DFT results

Within DFT-r2SCAN, In2ScYN4 (#99) is found to have a volume of 12.9 Å³ per atom. Within DFT (LDA), Ta2RuCu (I4/mmm) is found to have a volume of 14.7 Å³ per atom. Within DFT-r2SCAN, AuCu3-type YSn3 (Pm-3m) is found to have a volume of 25.9 Å³ per atom. Within DFT (LDA), perovskite cesium cadmium fluoride (-1% (001) biaxial strain) is found to have a mean electron mass of 0.39 electron masses.